{"formula": "reduced-density amorphous InGaZnO4 (ρ = 5.53 g cm⁻³)", "case": "O atom (neighbours Ga at 1.83 Å (which has 4 O), Ga at 1.86 Å (4 O), In at 2.25 Å (6 O)), defect-free quenched configuration #5, spectral broadening 1 eV, measured ZnO peak used as the energy calibration standard", "xc": "r2SCAN with a full core hole", "remark": "not checked against measurements; a learned potential made the glass", "peak cross-section of the O K-edge absorption (1st of 4 peaks) [Mb]": 1.12, "peak cross-section of the O K-edge absorption (2nd of 4 peaks) [Mb]": 0.85, "peak cross-section of the O K-edge absorption (3rd of 4 peaks) [Mb]": 0.48, "peak cross-section of the O K-edge absorption (4th of 4 peaks) [Mb]": 0.41}